Within r2SCAN+rVV10, (0001)-oriented wurtzite AlN between shorted (110)-oriented molybdenum electrodes (8 cation planes thick, bcc Mo strained to fit the film, abrupt single-domain model, planes counted from the interface that the polarization points away from) (remark: not checked against measurements) is found to have an out-of-plane polar cation-anion offset in cation plane 1 of 0.60 Å, an out-of-plane polar cation-anion offset in cation plane 2 of 0.59 Å, an out-of-plane polar cation-anion offset in cation plane 3 of 0.60 Å, an out-of-plane polar cation-anion offset in cation plane 4 of 0.60 Å, an out-of-plane polar cation-anion offset in cation plane 5 of 0.60 Å and an out-of-plane polar cation-anion offset in cation plane 6 of 0.60 Å.
FE BaTiO3 (tetragonal, P4mm, (001) orientation) between the Ru-terminated faces of two RuAl(001) electrodes shorted together (17 cation planes thick, ending in BaO, CsCl-type RuAl strained to fit the film, abrupt single-domain model, planes counted from the interface that the polarization points away from) was studied in r2SCAN+rVV10 (remark: not checked against measurements; the electrode is strained by up to 5.9%), where its out-of-plane polar cation-anion offset in cation plane 1 equals 0.31 Å, its out-of-plane polar cation-anion offset in cation plane 2 equals 0.10 Å, its out-of-plane polar cation-anion offset in cation plane 3 equals 0.14 Å, its out-of-plane polar cation-anion offset in cation plane 4 equals 0.13 Å, its out-of-plane polar cation-anion offset in cation plane 5 equals 0.12 Å and its out-of-plane polar cation-anion offset in cation plane 6 equals 0.13 Å.
FE KNbO3 (tetragonal, P4mm, (001) orientation) between the Co-terminated faces of two CoAl(001) electrodes shorted together (17 cation planes thick, ending in NbO2, CsCl-type CoAl strained to fit the film, abrupt single-domain model, planes counted from the interface that the polarization points away from) was studied in r2SCAN+rVV10 (remark: not checked against measurements), where its out-of-plane polar cation-anion offset in cation plane 1 equals 0.03 Å, its out-of-plane polar cation-anion offset in cation plane 2 equals 0.08 Å, its out-of-plane polar cation-anion offset in cation plane 3 equals 0.10 Å, its out-of-plane polar cation-anion offset in cation plane 4 equals 0.06 Å, its out-of-plane polar cation-anion offset in cation plane 5 equals 0.10 Å and its out-of-plane polar cation-anion offset in cation plane 6 equals 0.05 Å.
Within r2SCAN+rVV10, a tetragonal BaTiO3(001) film (space group P4mm) between two short-circuited SrO-terminated SrRuO3(001) electrodes (17 cation planes thick, ending in TiO2, cubic perovskite SrRuO3 strained to fit the film, abrupt single-domain model, with Hf in place of all the outermost cations at its top interface, polarized toward the top interface, planes counted from the interface that the polarization points away from) (remark: not checked against measurements) is found to have an out-of-plane polar cation-anion offset in cation plane 1 of 0.10 Å, an out-of-plane polar cation-anion offset in cation plane 2 of 0.08 Å, an out-of-plane polar cation-anion offset in cation plane 3 of 0.09 Å, an out-of-plane polar cation-anion offset in cation plane 4 of 0.08 Å, an out-of-plane polar cation-anion offset in cation plane 5 of 0.09 Å and an out-of-plane polar cation-anion offset in cation plane 6 of 0.07 Å.
Within r2SCAN+rVV10, a shorted capacitor of tetragonal (P4mm) PbTiO3 (001) between RuO2-ended SrRuO3(001) electrodes (17 cation planes thick, ending in PbO, cubic perovskite SrRuO3 strained to fit the film, abrupt single-domain model, planes counted from the interface that the polarization points away from) (remark: not checked against measurements) is found to have an out-of-plane polar cation-anion offset in cation plane 1 of 0.31 Å, an out-of-plane polar cation-anion offset in cation plane 2 of 0.24 Å, an out-of-plane polar cation-anion offset in cation plane 3 of 0.33 Å, an out-of-plane polar cation-anion offset in cation plane 4 of 0.25 Å, an out-of-plane polar cation-anion offset in cation plane 5 of 0.32 Å and an out-of-plane polar cation-anion offset in cation plane 6 of 0.26 Å.
Within r2SCAN+rVV10, (111)-oriented polar orthorhombic HfO2 (space group Pca2_1) between short-circuited (0001)-oriented ruthenium electrodes (6 cation planes thick, hcp Ru strained to fit the film, abrupt single-domain model, polarization counted from cubic fluorite, polarized from bottom to top, with one O vacancy just above cation plane 1 from the bottom (by its place in the cubic fluorite), on a site that is fourfold in the bulk, one per 45 Å², neutral cell, planes counted from the interface that the polarization points away from) (remark: not checked against measurements) is found to have an out-of-plane polar cation-anion offset in cation plane 1 of -0.15 Å, an out-of-plane polar cation-anion offset in cation plane 2 of 0.19 Å, an out-of-plane polar cation-anion offset in cation plane 3 of 0.18 Å, an out-of-plane polar cation-anion offset in cation plane 4 of 0.19 Å, an out-of-plane polar cation-anion offset in cation plane 5 of 0.18 Å and an out-of-plane polar cation-anion offset in cation plane 6 of 0.24 Å.
Within r2SCAN+rVV10, (0001)-oriented wurtzite Al0.67Sc0.33N between shorted (111)-oriented platinum electrodes (8 cation planes thick, ordered alloy with zigzag chains of the rarer cation, fcc Pt strained to fit the film, single domain, with 1 N added for each outermost cation at its top interface, polarized away from the top interface, planes counted from the interface that the polarization points away from) (remark: not checked against measurements; an interface reacted) is found to have an out-of-plane polar cation-anion offset in cation plane 1 of 0.52 Å, an out-of-plane polar cation-anion offset in cation plane 2 of 0.50 Å, an out-of-plane polar cation-anion offset in cation plane 3 of 0.50 Å, an out-of-plane polar cation-anion offset in cation plane 4 of 0.50 Å, an out-of-plane polar cation-anion offset in cation plane 5 of 0.50 Å and an out-of-plane polar cation-anion offset in cation plane 6 of 0.50 Å.
Within r2SCAN+rVV10, (111)-oriented polar orthorhombic Hf0.5Zr0.5O2 (space group Pca2_1) between short-circuited (0001)-oriented ruthenium electrodes (6 cation planes thick, ordered alloy, hcp Ru strained to fit the film, abrupt single-domain model, polarization counted from cubic fluorite, with 1 O added for each outermost cation at its top interface, polarized away from the top interface, planes counted from the interface that the polarization points away from) (remark: not checked against measurements) is found to have an out-of-plane polar cation-anion offset in cation plane 1 of 0.22 Å, an out-of-plane polar cation-anion offset in cation plane 2 of 0.12 Å, an out-of-plane polar cation-anion offset in cation plane 3 of 0.14 Å, an out-of-plane polar cation-anion offset in cation plane 4 of 0.14 Å, an out-of-plane polar cation-anion offset in cation plane 5 of 0.14 Å and an out-of-plane polar cation-anion offset in cation plane 6 of 0.18 Å.
ferroelectric t-KNbO3(001) (P4mm) between (001)-oriented rhodium plates with no voltage across them (17 cation planes thick, ending in KO, fcc Rh strained to fit the film, abrupt single-domain model, planes counted from the interface that the polarization points away from) was studied in r2SCAN+rVV10 (remark: not checked against measurements), where its out-of-plane polar cation-anion offset in cation plane 1 equals 0.40 Å, its out-of-plane polar cation-anion offset in cation plane 2 equals 0.08 Å, its out-of-plane polar cation-anion offset in cation plane 3 equals 0.10 Å, its out-of-plane polar cation-anion offset in cation plane 4 equals 0.13 Å, its out-of-plane polar cation-anion offset in cation plane 5 equals 0.08 Å and its out-of-plane polar cation-anion offset in cation plane 6 equals 0.13 Å.
Within r2SCAN+rVV10, a short-circuited TaN(111)/ZnO(0001)/TaN(111) capacitor with a wurtzite film and Ta-terminated electrodes (8 cation planes thick, rock-salt TaN strained to fit the film, single domain, planes counted from the interface that the polarization points away from) (remark: not checked against measurements; an interface reacted) is found to have an out-of-plane polar cation-anion offset in cation plane 1 of 2.38 Å, an out-of-plane polar cation-anion offset in cation plane 2 of 0.61 Å, an out-of-plane polar cation-anion offset in cation plane 3 of 0.62 Å, an out-of-plane polar cation-anion offset in cation plane 4 of 0.62 Å, an out-of-plane polar cation-anion offset in cation plane 5 of 0.62 Å and an out-of-plane polar cation-anion offset in cation plane 6 of 0.62 Å.
Within r2SCAN+rVV10, a shorted capacitor of tetragonal (P4mm) PbTiO3 (001) between Pt(001) electrodes (13 cation planes thick, ending in TiO2, fcc Pt strained to fit the film, abrupt single-domain model, planes counted from the interface that the polarization points away from) (remark: not checked against measurements) is found to have an out-of-plane polar cation-anion offset in cation plane 1 of 0.26 Å, an out-of-plane polar cation-anion offset in cation plane 2 of 0.39 Å, an out-of-plane polar cation-anion offset in cation plane 3 of 0.31 Å, an out-of-plane polar cation-anion offset in cation plane 4 of 0.41 Å, an out-of-plane polar cation-anion offset in cation plane 5 of 0.31 Å and an out-of-plane polar cation-anion offset in cation plane 6 of 0.41 Å.
a shorted capacitor of wurtzite GaN (0001) between Ag(111) electrodes (8 cation planes thick, fcc Ag strained to fit the film, abrupt single-domain model, planes counted from the interface that the polarization points away from) was studied in r2SCAN+rVV10 (remark: not checked against measurements), where its out-of-plane polar cation-anion offset in cation plane 1 equals 0.63 Å, its out-of-plane polar cation-anion offset in cation plane 2 equals 0.62 Å, its out-of-plane polar cation-anion offset in cation plane 3 equals 0.62 Å, its out-of-plane polar cation-anion offset in cation plane 4 equals 0.62 Å, its out-of-plane polar cation-anion offset in cation plane 5 equals 0.62 Å and its out-of-plane polar cation-anion offset in cation plane 6 equals 0.62 Å.
Within r2SCAN+rVV10, a short-circuited NiSi2(111)/ZnO(0001)/NiSi2(111) capacitor with a wurtzite film and Si-terminated electrodes (8 cation planes thick, fluorite-type NiSi2 strained to fit the film, abrupt single-domain model, planes counted from the interface that the polarization points away from) (remark: not checked against measurements) is found to have an out-of-plane polar cation-anion offset in cation plane 1 of 0.60 Å, an out-of-plane polar cation-anion offset in cation plane 2 of 0.64 Å, an out-of-plane polar cation-anion offset in cation plane 3 of 0.65 Å, an out-of-plane polar cation-anion offset in cation plane 4 of 0.64 Å, an out-of-plane polar cation-anion offset in cation plane 5 of 0.64 Å and an out-of-plane polar cation-anion offset in cation plane 6 of 0.64 Å.
Within r2SCAN+rVV10, a shorted capacitor of wurtzite GaN (0001) between C-ended TiC(111) electrodes (8 cation planes thick, rock-salt TiC strained to fit the film, single domain, planes counted from the interface that the polarization points away from) (remark: not checked against measurements; an interface reacted) is found to have an out-of-plane polar cation-anion offset in cation plane 1 of 2.22 Å, an out-of-plane polar cation-anion offset in cation plane 2 of 0.66 Å, an out-of-plane polar cation-anion offset in cation plane 3 of 0.66 Å, an out-of-plane polar cation-anion offset in cation plane 4 of 0.66 Å, an out-of-plane polar cation-anion offset in cation plane 5 of 0.66 Å and an out-of-plane polar cation-anion offset in cation plane 6 of 0.66 Å.
Within r2SCAN+rVV10, a short-circuited TiC(111)/Al0.67Sc0.33N(0001)/TiC(111) capacitor with a wurtzite film and C-terminated electrodes (8 cation planes thick, ordered alloy with zigzag chains of the rarer cation, rock-salt TiC strained to fit the film, single domain, planes counted from the interface that the polarization points away from) (remark: not checked against measurements; the electrode is strained by up to 7.1%; an electrode reconstructed; an interface reacted) is found to have an out-of-plane polar cation-anion offset in cation plane 1 of 0.88 Å, an out-of-plane polar cation-anion offset in cation plane 2 of 0.44 Å, an out-of-plane polar cation-anion offset in cation plane 3 of 0.45 Å, an out-of-plane polar cation-anion offset in cation plane 4 of 0.45 Å, an out-of-plane polar cation-anion offset in cation plane 5 of 0.46 Å and an out-of-plane polar cation-anion offset in cation plane 6 of 0.46 Å.
a short-circuited WSi2(110)/wurtzite AlN(0001)/WSi2(110) capacitor (8 cation planes thick, tetragonal WSi2 strained to fit the film, abrupt single-domain model, planes counted from the interface that the polarization points away from) was studied in r2SCAN+rVV10 (remark: not checked against measurements; an electrode reconstructed), where its out-of-plane polar cation-anion offset in cation plane 1 equals 0.57 Å, its out-of-plane polar cation-anion offset in cation plane 2 equals 0.59 Å, its out-of-plane polar cation-anion offset in cation plane 3 equals 0.59 Å, its out-of-plane polar cation-anion offset in cation plane 4 equals 0.59 Å, its out-of-plane polar cation-anion offset in cation plane 5 equals 0.59 Å and its out-of-plane polar cation-anion offset in cation plane 6 equals 0.59 Å.